crystal	space group	system	functional	remark	result
non-crystalline In–Ga–Zn oxide with [In]:[Ga]:[Zn] = 1:3:6	-	Zn atom (neighbours O at 1.93, 1.98 and 2.03 Å; H at 1.73 Å; nearest metal Zn at 3.04 Å; 1.73 Å from the defect) at an O vacancy holding one H (charge 0; as H on metal; the missing O was bonded to 1 Ga and 3 Zn; nearest metals Ga at 1.8 Å, Zn at 1.9 Å, Zn at 2.4 Å, Zn at 2.7 Å and Ga at 2.9 Å)	LAK on r²SCAN geometries	not checked against measurements; a learned potential made the glass; it may ionize in a larger cell; the isotropic part lacks core polarization; this form is never the stable one in HSE06	⁶⁷Zn Fermi contact coupling constant 83.6 MHz; principal ⁶⁷Zn hyperfine coupling constant of smallest magnitude 79.2 MHz; intermediate-magnitude principal value of the ⁶⁷Zn hyperfine tensor 80.5 MHz; ⁶⁷Zn hyperfine tensor eigenvalue of greatest magnitude 90.9 MHz
bilayer of MoSSe (S-Mo-Se from the bottom) on MoSSe (Se-Mo-S from the bottom) in AbA CbC stacking	-	stacking sequence read from the bottom up, capital letters denote anions	optB86b-vdW	not checked against measurements; sensitive to the choice of valence shells	energy relative to AbA BaB stacking 8.11 meV per unit cell; distance from the top atomic plane of the lower layer to the bottom atomic plane of the upper layer 3.033 Å
amorphous HfO2 with 6.7×10¹⁴ OH/cm²	-	reaction O-[C5H13O2Si]* + Hf(NEtMe)4 → O-Hf(NEtMe)3* + [C5H13O2Si]NEtMe* (Hf(NEtMe)4 = tetrakis(ethylmethylamido)hafnium) at a full inhibitor layer of trimethoxy(propyl)silane (bound by Si(nPr)(OMe)3 + H* → SiC5H13O2* + CH4O; 2.5 per nm²), less one molecule per cell,, 1.19 nm² of surface per supercell	HSE06-D3(BJ)//r²SCAN+rVV10	not checked against measurements; one patch of a glass that a learned potential made; other bonds change too	reaction energy from the separated reactants to the adsorbed products -0.29 eV
CoSi2	Fm-3m	vanadium interstitial	PBEsol + defect scattering theory	not checked against measurements	residual resistivity per atomic percent in the dilute limit 10.5 μΩ cm per at.%